DFT results

Within TASK, V_O with NH added, near the amorphous HfO2/amorphous In2O3 interface (0.6 Å into the amorphous In2O3 from interface 1) (remark: one site in one model; shallow levels aren't counted; the passivant doesn't stay bonded at the defect; includes a wider rearrangement of the stack) is found to have a lowest-formation-energy charge state with the Fermi level at the valence band edge of amorphous In2O3 of 4 e and a stable charge state at the CBM of amorphous In2O3 of 0.00 e.